First-principles data

Compound; Case; Theory; Tail gauche bond count [per cell]; Average number of bonds to the surface [per molecule]; Mean bonding distance between oxygen in the molecule and iridium in the surface [angstrom]
bare Ir(111) substrate; ordered monolayer of the phosphonic acid C11H23O3P (R-PO(OH)2 → RPO3H* + ½ H2, R = undec-10-enyl), 5.24 molecules per nm², 1 per cell; rev-vdW-DF2; 0; 2; 2.16